{"compound": "BaCe2ZnN4", "space_group": "#63", "method": "r²SCAN with spin–orbit coupling", "spin splitting of the valence band [meV]": 0.00, "valence-band spin-splitting constant [eV Å]": 0.00, "conduction-band spin splitting [meV]": 0.00, "conduction-band spin-splitting coefficient α [eV Å]": 0.00}
{"compound": "YZn3P3", "space_group": "#194", "method": "r²SCAN with spin–orbit coupling", "spin splitting of the valence band [meV]": 0.00, "valence-band spin-splitting constant [eV Å]": 0.00, "conduction-band spin splitting [meV]": 0.00, "conduction-band spin-splitting coefficient α [eV Å]": 0.00}
{"compound": "Mo3Te4Se2", "space_group": "P3m1", "method": "r²SCAN with spin–orbit coupling", "spin splitting of the valence band [meV]": 14, "conduction-band spin splitting [meV]": 16}
{"compound": "La3CuO6", "space_group": "#10", "method": "r²SCAN with spin–orbit coupling", "spin splitting of the valence band [meV]": 0.00, "valence-band spin-splitting constant [eV Å]": 0.00, "conduction-band spin splitting [meV]": 0.00, "conduction-band spin-splitting coefficient α [eV Å]": 0.00}
{"compound": "ZnInAlTeSe3", "space_group": "#1", "method": "r²SCAN with spin–orbit coupling", "spin splitting of the valence band [meV]": 11, "valence-band spin-splitting constant [eV Å]": 0.30, "conduction-band spin splitting [meV]": 0.00, "conduction-band spin-splitting coefficient α [eV Å]": 0.25}
{"compound": "C3N3Cl3", "space_group": "C2/c", "method": "r²SCAN with spin–orbit coupling", "spin splitting of the valence band [meV]": 0.00, "valence-band spin-splitting constant [eV Å]": 0.00, "conduction-band spin splitting [meV]": 0.00, "conduction-band spin-splitting coefficient α [eV Å]": 0.00}
{"compound": "Y2MgHfO6", "space_group": "#14", "method": "r²SCAN with spin–orbit coupling", "spin splitting of the valence band [meV]": 0.00, "valence-band spin-splitting constant [eV Å]": 0.00, "conduction-band spin splitting [meV]": 0.00, "conduction-band spin-splitting coefficient α [eV Å]": 0.00}
{"compound": "K4La3YS8", "space_group": "#166", "method": "r²SCAN with spin–orbit coupling", "spin splitting of the valence band [meV]": 0.00, "valence-band spin-splitting constant [eV Å]": 0.00, "conduction-band spin splitting [meV]": 0.00, "conduction-band spin-splitting coefficient α [eV Å]": 0.00}